Calculated properties

* PaLaSr2As4 (space group No. 10): r2SCAN+rVV10 electron DOS mass m_de 0.62 m_e, conduction band effective density of states N_c at 300 K 1.2e+19 cm⁻³, energy offset of the second conduction band from the first 0.04 eV, hole effective mass 0.49 m_e, hole density-of-states effective mass 0.60 m_e, effective valence band density of states (300 K) 1.2e+19 cm⁻³
* (NH4)2Nd2(CO3)(C2O4)3·2H2O (space group No. 2): r2SCAN+rVV10 electron DOS mass m_de 7.0 m_e, conduction band effective density of states N_c at 300 K 4.6e+20 cm⁻³, energy offset of the second conduction band from the first 0.02 eV, hole effective mass 3.9 m_e, hole density-of-states effective mass 6.7 m_e, effective valence band density of states (300 K) 4.3e+20 cm⁻³
* ScCaNaF6 (space group No. 102): r2SCAN meta-GGA electron DOS mass m_de 9.4 m_e, conduction band effective density of states N_c at 300 K 7.3e+20 cm⁻³, energy offset of the second conduction band from the first 0.00 eV, hole effective mass 6.3 m_e, hole density-of-states effective mass 5.5 m_e, effective valence band density of states (300 K) 3.2e+20 cm⁻³
* C12H28O4P2Se4 (space group No. 2): r2SCAN+rVV10 electron DOS mass m_de 16 m_e, conduction band effective density of states N_c at 300 K 1.6e+21 cm⁻³, energy offset of the second conduction band from the first 1.10 eV, hole effective mass 25 m_e, hole density-of-states effective mass 11 m_e, effective valence band density of states (300 K) 9.6e+20 cm⁻³
* PdKF3 (space group No. 221): r2SCAN meta-GGA electron DOS mass m_de 3.8 m_e, conduction band effective density of states N_c at 300 K 1.9e+20 cm⁻³, E(next same-spin CB) − E(lowest CB) 0.78 eV, hole effective mass 0.92 m_e, hole density-of-states effective mass 9.5 m_e, effective valence band density of states (300 K) 7.3e+20 cm⁻³
* C18H28MnN6O2S2 (space group No. 2): r2SCAN+rVV10 electron DOS mass m_de 4.2 m_e, conduction band effective density of states N_c at 300 K 2.2e+20 cm⁻³, E(next same-spin CB) − E(lowest CB) 0.21 eV, energy separation to the opposite-spin conduction band minimum 0.25 eV, hole density-of-states effective mass 12 m_e, effective valence band density of states (300 K) 1e+21 cm⁻³
* YSbF8 (space group P21/m): r2SCAN meta-GGA electron DOS mass m_de 0.93 m_e, conduction band effective density of states N_c at 300 K 2.3e+19 cm⁻³, energy offset of the second conduction band from the first 0.79 eV, hole effective mass 17 m_e, hole density-of-states effective mass 17 m_e, effective valence band density of states (300 K) 1.8e+21 cm⁻³
* AgNi2AsO6 (space group R3): r2SCAN+U electron DOS mass m_de 18 m_e, conduction band effective density of states N_c at 300 K 1.9e+21 cm⁻³, E(next same-spin CB) − E(lowest CB) 0.16 eV, hole effective mass 8.6 m_e, hole density-of-states effective mass 15 m_e, effective valence band density of states (300 K) 1.4e+21 cm⁻³
* Na2Er2O7B2 (space group No. 14): r2SCAN meta-GGA electron DOS mass m_de 0.57 m_e, conduction band effective density of states N_c at 300 K 1.1e+19 cm⁻³, energy offset of the second conduction band from the first 0.72 eV, hole effective mass 6.7 m_e, hole density-of-states effective mass 14 m_e, effective valence band density of states (300 K) 1.3e+21 cm⁻³
* CaRbI3 (space group No. 63): r2SCAN+rVV10 electron DOS mass m_de 0.79 m_e, conduction band effective density of states N_c at 300 K 1.7e+19 cm⁻³, energy offset of the second conduction band from the first 0.10 eV, hole effective mass 1.8 m_e, hole density-of-states effective mass 1.9 m_e, effective valence band density of states (300 K) 6.8e+19 cm⁻³
* Ca6FeN5 (space group P63/mcm): r2SCAN meta-GGA electron DOS mass m_de 6.1 m_e, conduction band effective density of states N_c at 300 K 3.8e+20 cm⁻³, E(next same-spin CB) − E(lowest CB) 0.00 eV, hole effective mass 5.5 m_e, hole density-of-states effective mass 6.4 m_e, effective valence band density of states (300 K) 4.1e+20 cm⁻³
* MnSrKO4 (space group No. 19): r2SCAN+U electron DOS mass m_de 4.7 m_e, conduction band effective density of states N_c at 300 K 2.6e+20 cm⁻³, E(next same-spin CB) − E(lowest CB) 0.00 eV, energy separation to the opposite-spin conduction band minimum 0.85 eV, hole effective mass 4.7 m_e, hole density-of-states effective mass 3.4 m_e
* VAmSiO5 (space group No. 2): r2SCAN+U electron DOS mass m_de 12 m_e, conduction band effective density of states N_c at 300 K 1e+21 cm⁻³, E(next same-spin CB) − E(lowest CB) 0.01 eV, hole effective mass 44 m_e, hole density-of-states effective mass 19 m_e, effective valence band density of states (300 K) 2.1e+21 cm⁻³
* ZrMnCl6 (space group No. 148): r2SCAN+U+rVV10 electron DOS mass m_de 9.1 m_e, conduction band effective density of states N_c at 300 K 6.9e+20 cm⁻³, E(next same-spin CB) − E(lowest CB) 0.02 eV, hole effective mass 5.0 m_e, hole density-of-states effective mass 8.3 m_e, effective valence band density of states (300 K) 6e+20 cm⁻³
* AlFe2O4 (space group No. 119): r2SCAN+U electron DOS mass m_de 6.0 m_e, conduction band effective density of states N_c at 300 K 3.7e+20 cm⁻³, E(next same-spin CB) − E(lowest CB) 0.12 eV, hole effective mass 2.5 m_e, hole density-of-states effective mass 6.8 m_e, effective valence band density of states (300 K) 4.5e+20 cm⁻³
* Ga2PdBr6Cl2 (space group No. 12): r2SCAN+rVV10 electron DOS mass m_de 9.5 m_e, conduction band effective density of states N_c at 300 K 7.3e+20 cm⁻³, energy offset of the second conduction band from the first 2.06 eV, hole effective mass 8.2 m_e, hole density-of-states effective mass 9.6 m_e, effective valence band density of states (300 K) 7.4e+20 cm⁻³